First-principles data

Q: What does MS-PBEl give for Ni2Sc2Zn (Immm)?
A: The average DOS within approximately ±0.2 eV of the Fermi level is 0.605 states/eV per atom.

Task: estimate the r2SCAN+SOC result for AsCuOPd (P4/nmm).
Answer: average DOS within approximately ±0.2 eV of the Fermi level 0.534 states/eV per atom

Q: What does HSE give for Ge2Re3Sn (P6/mmm) (remark: doubtful)?
A: The average DOS within approximately ±0.2 eV of the Fermi level is 0.565 states/eV per atom.

Q: What does HSEsol give for GaMnRh2 (Fm-3m) (+1.5% [001] uniaxial strain)?
A: The average DOS within approximately ±0.2 eV of the Fermi level is 0.278 states/eV per atom, the spin polarisation near the Fermi level is 11.76 %, the maximum atom-resolved spin moment is 4.166 Bohr magnetons, the E(ε) − E(0) is 1.871 meV atom⁻¹ and the longitudinal stress in uniaxial tension (+) or compression (−) is 2.972 GPa.

Q: What does HSEsol give for CmNi2 (Fd-3m)?
A: The average DOS within approximately ±0.2 eV of the Fermi level is 0.235 states/eV per atom and the maximum atom-resolved spin moment is 6.774 Bohr magnetons.

Q: What does BEEF-vdW give for CaLaCu (Cmcm) (on the lattice of CaLaNi)?
A: The average DOS within approximately ±0.2 eV of the Fermi level is 1.292 states/eV per atom.

Q: What does r2SCAN+D3(BJ) give for Au3Hf2Zn (P4mm)?
A: The average DOS within approximately ±0.2 eV of the Fermi level is 0.651 states/eV per atom.

Task: estimate the r²SCAN result for Au4Ti (I4/m).
Answer: average DOS within approximately ±0.2 eV of the Fermi level 0.651 states/eV per atom